Computed values

At the LDA level, Cd3S2Te [P3m1, No. 156] shows a ΔHf of -0.53 eV per atom.
At the r²SCAN level, indium tantalate [P-4m2, No. 115] (remark: doubtful: it includes the strain energy of another functional's geometry) shows a ΔHf of -2.48 eV per atom.
At the r²SCAN+rVV10 level, Pd4GeSi [P-6m2, No. 187] (remark: doubtful: it includes the strain energy of another functional's geometry) shows a ΔHf of -0.43 eV per atom.
According to PET-OMat-S (machine-learned potential), SiGa [F-43m, No. 216] has a ΔHf of 0.32 eV per atom.
According to MACE-MPA-0 (machine-learned potential), Fe3Ni5 [Pm, No. 6] has a ΔHf of -0.01 eV per atom.
According to LDA, CoAg2Cu5 [P3m1, No. 156] (remark: doubtful: it includes the strain energy of another functional's geometry) has a ΔHf of 0.23 eV per atom.
At the PBE level, Ba2AlTaO6 [P4/mmm] shows a ΔHf of -2.91 eV per atom.
According to PBEsol, NaAlGe [F-43m] has a ΔHf of -0.03 eV per atom.
At the PBE level, PtCu5Sn6 [C2/m, No. 12] (remark: doubtful: it includes the strain energy of another functional's geometry) shows a ΔHf of -0.04 eV per atom.
According to r²SCAN, La2Ag4TlCd [P4/mmm, No. 123] has a ΔHf of -0.28 eV per atom.
At the LDA level, HfTi3Si4 [Pmmm, No. 47] (remark: doubtful: it includes the strain energy of another functional's geometry) shows a ΔHf of -0.60 eV per atom.
According to r²SCAN, α-silicon nitride [P31c, No. 159] (remark: doubtful: it includes the strain energy of another functional's geometry) has a ΔHf of -1.22 eV per atom. As measured, it has a formation enthalpy of -850.9 kJ/mol (α).